Computed values

## C2H6N4S in C2/c
r2SCAN+rVV10 results
me*: 2.80 m_0

## C16H13Cl in P-1
r2SCAN+rVV10 results
me*: 3.90 m_0